First-principles data

- zinc-blende ZnSe (space group F-43m, cubic), Cu_Zn: DD-RSH-CAM d_min(Cu–Se), q = 0 2.42 Å, Cu displacement from the ideal lattice site, charge state 0 0.03 Å, d_min(Cu–Se), q = -1 2.43 Å, Cu displacement from the ideal lattice site, charge state -1 0.00 Å